{"compound": "Fe2MnAl", "space_group": "I4/mmm", "method": "r2SCAN meta-GGA", "Wulff shape elongation": 1.09, "flatness of the crystal's equilibrium form": 1, "area fraction of the dominant facet family in the Wulff shape [%]": 43, "⟨γ⟩_Wulff [J/m2]": 1.99, "formation energy ΔE_f for a 5 nm crystallite [eV atom⁻¹]": 0.096, "sphericity Ψ of the equilibrium particle shape": 0.96}
{"compound": "SnZnCu2Te3Se", "space_group": "#8", "method": "r2SCAN+rVV10", "Wulff shape elongation": 1.02, "flatness of the crystal's equilibrium form": 1.08, "area fraction of the dominant facet family in the Wulff shape [%]": 20, "⟨γ⟩_Wulff [J/m2]": 0.50, "formation energy ΔE_f for a 5 nm crystallite [eV atom⁻¹]": -0.185, "sphericity Ψ of the equilibrium particle shape": 0.95}